Crystal & Symmetry & System & Functional & Remark & Result \\
\hline
PtAl$_{2}$ & Fm$\bar{3}$m, #225 & B at a vacancy trap on the Al sublattice, B coordinated by 3 Pt and 3 Al & r2SCAN & - & net Bader charge of boron 0.12 e; Bader atomic volume of boron 10.7 Å3 \\
AuAl$_{2}$ & Fm$\bar{3}$m, #225 & B at a vacancy trap on the Al sublattice, B coordinated by 7 Al and 1 Au, one Au displaced from its lattice site onto the Al sublattice & r2SCAN & - & net Bader charge of boron -2.45 e; Bader atomic volume of boron 22.0 Å3 \\
hexagonal BN & - & complex of a nitrogen monovacancy and a beryllium substitutional on boron (V$_\text{N}$–Be$_\text{B}$), experimental lattice constants, q = +2 & r2SCAN & - & Bader partial charge q on one boron atom lying 1.6 Å from the defect center 2.21 e; Bader partial charge q on one nitrogen atom lying 1.8 Å from the defect center -2.22 e; Bader partial charge q on one nitrogen atom lying 2.2 Å from the defect center -2.25 e; Bader partial charge q on one boron atom lying 2.3 Å from the defect center 2.23 e; Bader partial charge q on one nitrogen atom lying 2.3 Å from the defect center -2.22 e; Bader partial charge q on one boron atom lying 2.6 Å from the defect center 2.14 e \\
V & Im-3m & interstitial B, most stable site, B next to 6 V & r2SCAN & run without spin, though r2SCAN would give the crystal moments & net Bader charge of boron -1.62 e; Bader atomic volume of boron 11.4 Å3 \\
bare Cu2O(111) & - & B atom (in B2H6; bonded to 3 H, and to O of the surface) of reacted B2H6 (rearranged), coverage 0.81 per nm² & r2SCAN on r2SCAN+rVV10 geometries & another termination may be more stable; the surface is metastable, as it has a lower form; includes a rearrangement of the slab; other products may be lower; less sure, as electrons probably drifted into a level that the hole pulls down & net Bader charge of the core-ionized boron atom, core-hole charge included 0.45 e; adsorbate Bader electron gain in the core-hole state (overstates charge transfer) 0.54 \\